Computed values

| Formula | Space group | Theory | Mean atomic volume [Å³/atom] |
|---|---|---|---|
| hexagonal BaAs4O6S | P6/mmm | rev-vdW-DF2 | 16.4 |